DFT results

Sr(OH)F [Pnma] / r2SCAN+rVV10 / magnetic moment: 0.00 μB/atom
Zr$_{2}$TiB$_{6}$ [#191] / r2SCAN / magnetic moment: 0.00 μB/atom
TiIrAl [#194] / PBE / magnetic moment: 0.00 μB/atom
C6H3O2NCl2 [P21/m] / r2SCAN+D4 / magnetic moment: 0.00 μB/atom